Simulation summary

EuMnSbF (P4/nmm, tetragonal)
functional: PBEsol+U
remark: without LO-TO splitting
maximum zone-center phonon frequency (no LO-TO splitting): 250 cm-1